- CuPt-ordered In₀.₅Ga₀.₅As, V_{As} (q = 0) (next to 3 Ga and 1 In), pure-element reservoirs, 28-atom supercell: GGA-PBEsol formation energy 2.8 eV
- 4H-SiC: GGA-PBE computed smallest direct gap 3.343 eV; vs lab value: SiC (3C, F-43m): smallest direct gap 6.0 eV (298 K)
- ZrNbSi₂ (Pmc2₁, no. 26): GGA-PBE mean density of states in a window of roughly ±0.4 eV centred on EF 0.484 states/eV per atom
- In₂PO₅ (P-1, no. 2), As_{O} (site 1 of 5), on 1 of 20 sublattice sites: GGA-PBEsol substitution energy E_sub 6.3 eV
- ordered LiTa₀.₅Nb₀.₅O₃ (R3, no. 146): r²SCAN G_Hill 79.38 GPa, E_VRH 196.6 GPa, c11 223.0 GPa, c12 59.08 GPa, c13 76.56 GPa, c33 262.6 GPa
- MnBi₂P₂I₂ (R-3m, no. 166), sheet, number of layers: 2: DFT-LDA net spin moment 0.7 Bohr magnetons per atom
- Cs₂Na₂PBr (P4mm, no. 99): GGA-PBE c13 8.17 GPa, c33 16.20 GPa, c44 4.30 GPa, Poisson's ratio (Voigt–Reuss–Hill average) 0.276
- 4H-Ag(0001) (P6₃/mmc, no. 194), film thickness 16.7 Å: RPBE work function φ 4.2 eV; vs lab value: Ag (fcc (A1), Fm-3m): work function 4.5 eV
- beta-V₂O₅, Oᵢ (q = 0), 28 atoms/cell: PBE+D3(BJ) greatest distance moved by any host atom 0.678 Å
- InGa₅P₂As₄ (Pm, no. 6), V_{As} (q = 0) (site 1 of 4), pure-element reservoirs, 24-atom supercell: DFT-LDA formation energy 2.6 eV
- α-Bi₂Se₃, sheet, number of layers: 3: PBEsol+D3(BJ) E_vac − E_CBM 5.1 eV
- ordered Cd₀.₅Zn₀.₅S₀.₅Se₀.₅(11-20) (P3m1, no. 156), film thickness 4.1 Å: DFT-LDA E_vac − E_CBM 3.8 eV
- B₃N₂P (P3m1, no. 156): GGA-PBE mean density of states in a window of roughly ±0.4 eV centred on EF 0.038 states/eV per atom
- Hf₃NbN₄(100) (C2/m, no. 12), film thickness 5.2 Å: PET-OMAD-S (machine-learned potential) γ_surf 2.7 J m⁻²
- SnSi₅ (Imm2, no. 44): DFT-LDA (remark: doubtful: it includes the strain energy of another functional's geometry) enthalpy of formation 0.1 eV per atom
- SrBiSbO₆ (P312, no. 149): MACE-MPA-0 (machine-learned potential) isotropic aggregate VS 2.541 km/s, ΘD (elastic) 335.4 K